## MeCp adsorbed on Ir(100)
rev-vdW-DF2 results
remark: this method missed its lab check
ΔE_f [CH4(g)/H2(g) reference]: 3.30 eV

## cubic SrTiO3 (Pm-3m) doped with Nb on 3.7% of the Ti sites (6.2×10²⁰ cm⁻³), neutral dopants in a periodic supercell, undoped r2SCAN lattice parameters, without SOC
LAK on r²SCAN geometries results
remark: the same calculation in HSE06 missed its lab check; forms that distort the whole host were lower
calculated shift in bandgap energy from the undoped to the doped crystal (host-like band edges): 0.051 eV

## SiCl4* on (CH3)3CN-precovered Si-terminated t-MoSi2(112) (2.4 (CH3)3CN per nm²), slab area 1.65 × 10⁻¹⁴ cm² per cell
optB88-vdW//rev-vdW-DF2 results
remark: the same calculation in rev-vdW-DF2 missed its lab check on clean surfaces; the clean surface's cell may differ in width
ΔE_ads relative to the clean surface (positive = weaker adsorption): -0.05 eV

## hafnia (HfO2) (space group Pca2_1), Si_Hf-Si_Hf, charge -1, spin 1/2, about C1 symmetry, nucleus: O with 3 Hf at 2.07 to 2.12 Å, 2.85 Å from the atom with the most spin
HSE06 results
remark: this charge is never the stable one; the electron may be partly the host's own
p-orbital spin population in the atom's PAW sphere: 0.032 electrons

## ligand redistribution CuI(g) + AlH(CH3)2(g) → CuH(g) + Al(CH3)2I(g)
ωB97M-V//ωB97X-D3(BJ) results
remark: not checked against measurements
H(products) − H(reactants) at 298 K: 3.5 kJ/mol
Δ_rG(100 °C, 1 bar): 6.8 kJ/mol
Δ_rG(200 °C, 1 bar): 7.8 kJ/mol
Δ_rG(300 °C, 1 bar): 8.8 kJ/mol
Δ_rG(400 °C, 1 bar): 9.7 kJ/mol

## Si-N bond breaking by 2 HF (aqueous, Si3N4 cluster model SiF3-N(SiH3)2), associative route in 1 M pre-associated etchant with 3 extra explicit solvent waters, an alternative to the lowest-lying route located
ωB97M-V/SMD//B3LYP-D4 results
remark: this method missed its lab check; ωB97M-V's Si-N barriers are far below those from measured etch rates
effective activation Gibbs energy at 25 °C (maximum rise above the lowest preceding minimum, reactants included): 39.4 kJ/mol

## amorphous indium gallium zinc oxide with an atomic ratio of In:Ga:Zn = 3:1:1, O atom (bonded to 2 In and 2 Zn; 3.08 Å from the defect) at an O vacancy holding one H (charge -1; as H on metal; the missing O was bonded to 2 In and 2 Zn; nearest metals Zn at 1.7 Å, In at 2.2 Å, Zn at 2.3 Å, In at 2.6 Å and Zn at 3.7 Å)
HSE06 on r²SCAN geometries results
remark: such values missed their lab check; a learned potential made the glass; it may ionize in a larger cell; metals trap two of the electrons, and in HSE06 such forms are almost never as stable as charge +1
¹⁷O NMR quadrupolar coupling parameter C_Q: 3.64 MHz

## Si diffusion along the Σ3 (112)[1-10] symmetric tilt grain boundary in bcc Mo
r2SCAN results
remark: this method missed its lab check
segregation energy referenced to the solute's lowest-energy site in bulk Mo (negative values favor segregation): -0.19 eV

## O_i near the a-HfO2/a-In2O3 interface, 3.1 Å from interface 1 in a-HfO2, bonded to 3 Hf for q = 0 and to 3 Hf for q = -2
TASK results
remark: one site in one model; shallow levels aren't counted; includes a wider rearrangement of the stack; the defect moves or rebonds away from this site; its depth differs with its charge
stable defect charge at E_F − E_V = 0, with E_V that of a-In2O3: 0.00 e
defect charge state with the Fermi level at the conduction band edge of amorphous In2O3: -2 e

## cobalt disilicide (CoSi2) (space group Fm-3m), (111) cleavage through a layer of substitutional Pd on Co sites, fluorite (C1) structure, 2.05 Pd atoms/nm², i.e. 1 per 4 primitive cells of the cleavage plane, no net charge in the cell, fracture between atomic planes separated by 1.53 Å, both surfaces terminated by Si
r²SCAN+rVV10 on r²SCAN geometries results
remark: not checked against measurements
change in rigid work of separation per Pd atom relative to the pure crystal: -0.63 eV
rigid-block cohesive strength estimated at the separation of maximum traction in r2SCAN: 29.8 GPa
relative change in peak traction compared with the pure crystal, estimated at the r2SCAN peak opening: -6.4 %

## the reaction Ru(cymene)(tmm)* → Ru(cyclo[C(C(CH3)2)CHCHC(CH3)CHCH])(tmm)* + H* on Ru(0001) precovered with 7.5 NH per nm², 1.59 nm² cell, cymene: p-cymene, tmm: trimethylenemethane
RPBE//rev-vdW-DF2 results
remark: the layer has a lower arrangement that the search missed; any barrier to entering the layer is left out
apparent activation barrier, referenced to the gas-phase reactant: 3.29 eV

## bare diamond(100) with an (2×1) reconstruction of symmetric dimers, C atom (in C4H12NSi; bonded to 3 H and N; one of 2 alike) of reacted SiMe3(NMe2) (split into C4H12NSi (on C) and CH3 (on C)), coverage = 0.99/nm2
r²SCAN ΔSCF on r²SCAN+rVV10 geometries results
remark: not checked against measurements; other products may be lower
C 1s CLS (reference: C bonded to 3 H and 1 N in gaseous TMSDMA): -0.15 eV
initial-state contribution to ΔE_B(C 1s), referenced to the C site with one N and 3 H neighbors in (CH3)3SiN(CH3)2(g): 1.33 eV
screening part of the carbon 1s core-level shift measured from C with 3 H and one N as bonded neighbours in SiMe3(NMe2) vapour: -1.48 eV

## a-Ga-Zn-O (cation ratio Ga:Zn = 5:1), O atom (of a hydroxyl; neighbours Ga at 1.90 Å (which has 4 O), Zn at 1.97 Å (4 O); H at 1.032 Å; 1.03 Å from the defect) at interstitial H (charge +1; as a hydroxyl; nearest metals Ga at 2.3 Å, Zn at 2.3 Å, Ga at 2.7 Å, Ga at 3.0 Å and Ga at 3.6 Å)
LAK on r²SCAN geometries results
remark: such values missed their lab check; a learned potential made the glass
¹⁷O NMR quadrupolar coupling parameter C_Q: 5.67 MHz
quadrupolar asymmetry: 0.10

## O hopping along the Ir/TiN coincidence interface (Ir(111) ∥ TiN(111), Ti-terminated), surface cell ratio 16:13, misorientation 13.9°, ε1 = 0.8% and ε2 = 0.8% in TiN
r2SCAN results
remark: this method missed its lab check; an idealized interface; metastable, as the host can rebuild around the defect
Q along [-101] (formation + migration): 1.67 eV
Q along [1-21] (formation + migration): 1.67 eV
activation energy in the easiest direction minus the bulk value: -1.20 eV
ΔQ + E_seg for the direction of lowest activation energy, with ΔQ = Q_gb − Q_bulk: -4.40 eV

## cleavage of the Si–N bond in the silicon nitride model cluster Si(NHSiH3)(NH2)2-NHSiH3 by aqueous HF2⁻ in the presence of NH4⁺, 3 additional explicit water molecules, 1 M preassociated etchant, associative pathway
ωB97M-V/SMD//B3LYP-D4 results
remark: this method missed its lab check
G_rel of the 3rd intermediate (adduct, T = 25 °C, zero at isolated reactants): -51.9 kJ/mol
ΔG(separated reactants → adduct Int4) at 25 °C: -15.7 kJ/mol
ΔG(TS5) vs. separated reactants (H transfer, 25 °C): -9.3 kJ/mol
G(fifth intermediate, adduct) − G(separated reactants) at 25 °C: -12.3 kJ/mol
Gibbs energy of the sixth activated complex (Si-N cleavage) minus the summed Gibbs energies of the isolated reactants at 25 °C: -5.6 kJ/mol
G_rel of the product complex (25 °C, reference: infinitely separated reactants): -54.6 kJ/mol

## Nb2N (space group P-31m), F migration by the interstitial mechanism, at the highest saddle for diffusion within the (001) plane, F next to 4 Nb and 2 N
r2SCAN results
lower F vibrational frequency ħω normal to the jump path in a rigid host lattice: 27 meV
energy ħω of the higher of the two F modes transverse to the diffusion path (frozen lattice): 62 meV

## dititanium nitride (Ti2N) (space group P4_2/mnm), point defect Ga_i
r2SCAN results
remark: not checked against measurements
dissolution energy of Ga, referenced to bulk Ga: 3.94 eV

## niobium diboride (NbB2) (space group P6/mmm), vacancy-assisted Si migration, occupying the Nb lattice site, associated with a missing Nb atom
optB86b-vdW on r²SCAN geometries results
remark: not checked against measurements; a structure wasn't relaxed in its final electronic state
solute–vacancy binding enthalpy at 0 K (positive when the pair is bound): 0.40 eV

## bare Ge(100), with buckled dimers (p(2×2)), C atom (in C4H10AlO; bonded to H, O and 2 C) of the adsorbed product of the step AlMe2(OiPr) → AlMe(OiPr)* + Me*, coverage 0.78 per nm²
r²SCAN on r²SCAN+rVV10 geometries results
remark: the product may have lower forms; less sure, as electrons probably drifted into a level that the hole pulls down
final-state Bader charge of C, including the core-hole charge: -0.61 e
ΔN_Bader of the adsorbate (core-hole state minus ground state, overestimates charge transfer): 0.26

## a-In-Ga-O (cation ratio In:Ga = 1:5), Ga atom (bonded to 4 O; 3.79 Å from the defect) at interstitial H (charge -1; as H on metal; nearest metals Ga at 1.5 Å, Ga at 3.0 Å, Ga at 3.0 Å, Ga at 3.2 Å and Ga at 3.3 Å)
LAK on r²SCAN geometries results
remark: such values missed their lab check; a learned potential made the glass; usually not the lowest form at this charge
⁷¹Ga quadrupole coupling constant (C_Q): 23.2 MHz

## OH-covered amorphous InGaZnO4 (6.9 nm⁻²), etch step *Zn + *OH + HF(g) → *Zn-F + H2O(g) (HF turning OH into H2O, with its F going to Zn), periodic surface cell, 1.16 nm² in area
rev-vdW-DF2//r²SCAN+rVV10 results
remark: not checked against measurements; a better way to the gas may need less; one patch of a glass that a learned potential made; the saddle covers only part of the step; the surface is metastable, as it has a lower form
overall barrier including desorption (largest rise from any state to a later one): 1.38 eV

## CaO (space group Fm-3m), in tension along [111], other stresses relaxed
r2SCAN results
volumetric strain at a tensile strain of 15%: 10.9 %
volumetric strain at a tensile strain of 17.5%: 13.1 %

## hexagonal boron nitride, v_N-B_N, at the measured lattice, charge +1, atom: N with 3 B at 1.37 to 1.49 Å, 2.5 Å from the defect
HSE06 ΔSCF on r²SCAN geometries results
remark: such values missed their lab check
N 1s core-level shift relative to the perfect crystal: 1.71 eV

## Al3Ni2 (space group P-3m1), B_i diffusion, B on the Ni site with that Ni atom displaced, fastest direction, in the (001) plane, 1 bar each of B2H6 and H2, dilute limit, no compound formation
PBEsol + harmonic transition-state theory on rescaled r²SCAN geometries and vibrations results
remark: not checked against measurements; the lowest interstitial has a host atom off its site, which may take a high barrier to reach; in the undisturbed crystal it would dissolve less, bind to vacancies more strongly and perhaps move faster; reaching this path from the most stable site may cost more
log₁₀[Φ/(atoms m⁻¹ s⁻¹)] at 100 °C: -2.5
log₁₀[Φ/(atoms m⁻¹ s⁻¹)] at 400 °C: 11.1

## SiHI2 on Ru/Si-terminated RuSi(110) (CsCl type) with 5.1 I/nm² precoverage, slab area 0.97 × 10⁻¹⁴ cm² per cell
rev-vdW-DF2 results
remark: this method missed its lab check on clean surfaces
formation energy relative to HI(g), SiH4(g) and H2(g): -1.99 eV
ΔE_ads relative to the clean surface (positive = weaker adsorption): 1.51 eV

## non-crystalline Ga2O3, Ga atom (bonded to 5 O; 3.19 Å from the defect) at an O vacancy (charge 0; the missing O was bonded to 3 Ga; nearest metals Ga at 1.4 Å, Ga at 1.5 Å, Ga at 2.8 Å, Ga at 3.2 Å and Ga at 3.3 Å)
LAK on r²SCAN geometries results
remark: such values missed their lab check; a learned potential made the glass; the sign means little, as η is near 1
⁷¹Ga quadrupole coupling constant (C_Q): -14.1 MHz

## 2H-MoS2:F (P63/mmc, [F] = 7.7×10²⁰ cm⁻³, 2.08% of S sites), bulk layered crystal, periodic neutral dopants, undoped r2SCAN+rVV10 lattice, site symmetry m, no SOC
LAK on r²SCAN+rVV10 geometries results
remark: not checked against measurements; another form is close in energy, and other methods may prefer it
M_tot per dopant: 1 Bohr magnetons
F local moment: 0.05 Bohr magnetons
magnetic moment on the atoms neighboring F: 0.92 Bohr magnetons

## gas-phase silylation Rh(acac)(cod) + SiHCl3 → Rh(SiCl3)(cod) + Hacac, Hacac: acetylacetone (enol), acac: acetylacetonate, cod: 1,5-cyclooctadiene
ωB97X-D3(BJ) results
remark: an atom bridges the metal and another atom in the product
Rh–Si internuclear separation for the new bond in the first-listed product: 2.23 Å
Mayer bond order of the new Rh-Si bond in the first product: 0.92
Hirshfeld charge q(Rh) in the first product: 0.15 e

## complexation reaction [VO(OH)3] + C4H6O6 → [VO(C4H4O6)(OH)(H2O)2] in water, ligand, in any protonation state: L-tartrate
PBE0-D3(BJ)/SMD//B3LYP-D4 with 12 explicit outer waters results
remark: not checked against measurements, and ωB97M-V/SMD's mean absolute error on binding constants is 2.5 log units
base-10 logarithm of the equilibrium constant at 25 °C: 1.2

## interstitial niobium within the layer of free-standing single-layer 2H-MoS2
rev-vdW-DF2 results
remark: the same atoms are lower as another defect; not checked against measurements
E^f[D^0] with bcc Nb as the Nb reservoir: 4.21 eV

## cubic BAs (space group F-43m), Bi on B's site, net spin 0 μB at charge +2 and 1 μB at charge +1
HSE06 results
remark: such energies were too low in their lab check
vertical emission energy for radiative electron capture at charge state +2: 1.11 eV
vertical excitation energy from the defect level to the CBM, initial charge state +1: 1.28 eV
vertical emission energy for radiative hole capture at charge state +1: 0.55 eV
vertical absorption energy for exciting a valence band electron to the defect at charge +2: 0.71 eV

## V_N defect in the interface region of Si3N4 on Si(001), within a-Si3N4, 2.3 Å beyond interface 2, first shell of 3 Si
TASK results
remark: one site in one model; includes a wider rearrangement of the stack; the carrier is trapped on other atoms nearby; its rebonding leaves an atom further out short of a bond; the same calculation in HSE06 missed its lab check
E(+1/0) − E_V, with E_V of Si: 0.50 eV
E(0/-1) − E_V, with E_V of Si: 0.67 eV